Calculated properties

compound & symmetry & system & method & remark & largest principal self-force constant with all other atoms frozen [eV/Å²] & middle eigenvalue of the on-site force-constant matrix with all other atoms held fixed [eV/Å²] & self-force constant along the softest principal axis with the rest of the lattice frozen [eV/Å²] \\
\hline
2H-WSe2 & P63/mmc & Nb on W's site next to O on Se's site, 2H polytype, at the measured lattice, charge -1, Cs symmetry, atom: the defect's O, with 2 W and 1 Nb as neighbours & DFT (r2SCAN) & - & 15.2 & 13.7 & 12.4 \\
wurtzite gallium mononitride & P63mc, No. 186 & B at the Ga position adjacent to Li at the Ga position (BGa–LiGa), charge -1, C1 symmetry, atom: the defect's Li, with 3 N as neighbours & DFT (r2SCAN) & - & 7.01 & 6.72 & 2.77 \\
zinc-blende gallium monoarsenide & F-43m, No. 216 & interstitial O (O_i), charge -2, Td symmetry, atom: the defect's O, with 4 Ga as neighbours & DFT (r2SCAN) & - & 8.45 & 8.40 & 8.38 \\
2H-moly disulfide & - & C at the S position adjacent to C at the S position (CS–CS), 2H polytype, at the measured lattice, charge -2, D3h symmetry, atom: one of the defect's two C, with 1 C and 3 Mo as neighbours & DFT (r2SCAN) & - & 20.2 & 20.1 & 14.5 \\
4H-carborundum & - & Ga at the Si position adjacent to a C self-interstitial (Ga_Si–C_i), 4H polytype, charge 0, Cs symmetry, atom: the defect's C, with 1 C, 2 Si and 1 Ga as neighbours & DFT (r2SCAN) & - & 80.8 & 12.5 & 8.14 \\
zinc-blende GaP & F-43m & P on Ga's site, charge +1, Td symmetry, atom: the defect's P, with 4 P as neighbours & DFT (r2SCAN) & the cell may be too small & 9.36 & 9.28 & 9.14 \\
zinc-blende InP & F-43m & Be on In's site next to Si on In's site, charge 0, Cs symmetry, atom: the defect's Si, with 4 P as neighbours & DFT (r2SCAN) & further local modes may be missing; the cell may be too small & 11.8 & 11.5 & 11.2 \\
wurtzite ZnO & P63mc & Al on Zn's site next to Na on Zn's site, charge 0, C1 symmetry, atom: the defect's Al, with 4 O as neighbours & DFT (r2SCAN) & - & 29.0 & 24.6 & 23.5 \\
cubic scandium sesquioxide & - & F at the O position adjacent to N at the O position (FO–NO), charge 0, C1 symmetry, atom: the defect's N, with 4 Sc as neighbours & DFT (r2SCAN) & - & 21.9 & 14.1 & 12.8 \\
MgO & Fm-3m & B on Mg's site next to a vacancy of O, charge +1, Cs symmetry, atom: the defect's B, with 2 O and 3 Mg as neighbours & DFT (r2SCAN) & - & 28.9 & 23.3 & 10.2 \\
o-hafnium(IV) oxide & Pca21, No. 29 & N at the O position adjacent to N at the O position (NO–NO), charge +1, at a 3-fold site of O, C1 symmetry, atom: one of the defect's two N, with 1 N, 2 Hf and 1 O as neighbours & DFT (r2SCAN) & - & 34.6 & 23.9 & 6.35 \\
diamond-cubic Ge & Fd-3m & C on Ge's site next to N on Ge's site, at the measured lattice, charge -1, C3v symmetry, atom: the defect's C, with 3 Ge as neighbours & DFT (r2SCAN) & a nearby empty level may soften the modes too much; the cell may be too small & 18.3 & 18.3 & 2.89 \\